Calculated properties

According to r²SCAN + SOC, hole carriers in zircon ScVO4 has a highest power factor over relaxation time (300 K) of 9.8 ×10¹⁰ W/(m K² s), a highest power factor over relaxation time (600 K) of 27 ×10¹⁰ W/(m K² s) and a highest power factor over relaxation time (900 K) of 42 ×10¹⁰ W/(m K² s).